Compound, Space group, System, Theory, Remark, Result
AgCuF3(100) surface, "Pnma, No. 62", 11.1 Å film, r2SCAN, doubtful, ionization energy 6.51 eV
CaCuZnAl, "R3m, No. 160", -, MS-PBEl, -, density of states within about 0.2 eV of the Fermi level 0.399 states/eV per atom; mean Fermi velocity 7.166 10⁵ m/s
Zr2Ni2In(110) surface, "Cmmm, No. 65", 11.3 Å film, r2SCAN, -, density of states within about 0.2 eV of the Fermi level 0.770 states/eV per atom
RbHgGaF6, P312, -, HSE06, -, computed widest gap near the Fermi level 5.178 eV; computed gap between filled and empty levels 5.178 eV
CaCu2O3, "Pmmn, No. 59", "zinc-for-calcium substitution (Zn_{Ca}), 1 in 8", HSE03, "doubtful: the cells may differ in a second way, such as a distortion that only some of them made, so their differences needn't come from the stated change", density of states within about 0.4 eV of the Fermi level 0.148 states/eV per atom
Y6Al2C(111) surface, "Fm-3m, No. 225", 22.1 Å film, r²SCAN+SOC, doubtful: it includes the strain energy of another functional's geometry, surface energy 1.07 J/m²
Y2Pt4Al3Ge, P-4m2, "neutral Y vacancy, 30-atom cell", r2SCAN, -, density of states within about 0.4 eV of the Fermi level 0.440 states/eV per atom
Na3POS3, Cmc21, "neutral P interstitial, 32-atom cell, from the pure elements", r2SCAN, -, formation energy 1.89 eV
YZnGa3(100) surface, "I4mm, No. 107", 12.5 Å film, r2SCAN, -, density of states within about 0.2 eV of the Fermi level 0.253 states/eV per atom
SrPdAuSi2, "I-4m2, No. 119", -, PBEsol, -, elastic constant C33 173.0 GPa; elastic constant C44 57.16 GPa; Poisson's ratio (Hill average) 0.303; longitudinal speed of sound in a polycrystal 4.583 km/s; transverse speed of sound in a polycrystal 2.436 km/s; elastic Debye temperature 305.5 K
B11 TiAg, P4/nmm, "K substituting for Ti, 1 in 16", PBEsol, -, substitution energy 4.68 eV
HfZr12Al3, "P4/mmm, No. 123", "neutral vacancy on the zirconium sublattice (V_{Zr}) (site 5 of 5), 32-atom cell, from the pure elements", WC, doubtful: it includes the strain energy of another functional's geometry, formation energy 2.46 eV